| Compound | Symmetry | Case | Theory | Remark | Result |
|---|---|---|---|---|---|
| NbWO4 | No. 65 | - | PBEsol | - | bulk modulus 279 GPa |
| Mg2AlIn3O8 | No. 166 | - | MACE-MPA-0 (machine-learned potential) | - | energy of formation -2.3 eV/atom |
| Cd3PCl3 | No. 6 | - | r2SCAN | without LO-TO splitting | top optical phonon 358 cm-1 |
| In2GaP2As | No. 119 | +3% biaxial strain in (001), no Poisson relaxation | r2SCAN | - | energy relative to the unstrained cell 19.68 meV/atom; mean in-plane stress, positive in tension 4.048 GPa |
| Mn2Ge | No. 194 | under biaxial strain of +0.5% in the (0001) plane | r2SCAN+SOC | - | density of states within about 0.2 eV of the Fermi level 0.527 states/eV per atom; largest spin moment on one atom 3.430 μB; largest orbital moment on one atom, in size 0.014 μB |
| Cu2SiSe3 | No. 36 | - | r2SCAN+D4 | - | energy of formation -0.3 eV/atom |
| Ba8Sb3P | No. 38 | - | HSE06 | - | energy of formation -1.0 eV/atom |
| Fr2AgAu5S4 | P-1 | - | BEEF-vdW | - | hole mass (harmonic mean over directions) 0.737 m_e |